{"compound": "ReSeTe", "system": "2D sheet", "method": "LDA", "work function φ [eV]": 4.53}
{"compound": "NbS2", "system": "2D sheet, +2% in-plane uniaxial strain perpendicular to the shortest lattice vector", "method": "rVV10", "work function φ [eV]": 5.48}
{"compound": "AgSbGa2S5", "system": "2D sheet, -1% in-plane biaxial strain", "method": "PBEsol+D3(BJ)", "remark": "doubtful", "work function φ [eV]": 3.89}
{"compound": "Mo4Se3Te5", "system": "2D sheet", "method": "LDA", "remark": "doubtful", "work function φ [eV]": 5.24}
{"compound": "GeSeTe", "system": "2D sheet, +0.5% in-plane biaxial strain", "method": "SOGGA", "remark": "doubtful", "work function φ [eV]": 5.01}
{"compound": "ZrSiTe", "system": "2D sheet", "method": "r²SCAN", "remark": "doubtful", "work function φ [eV]": 4.86}
{"compound": "WReSeS3", "system": "2D sheet", "method": "SOGGA", "remark": "doubtful", "work function φ [eV]": 4.06}
{"compound": "TaS2", "system": "sheet, +2.4% uniaxial strain in its plane, at right angles to a shortest lattice vector, other dimensions held", "method": "LDA", "work function φ [eV]": 6.24}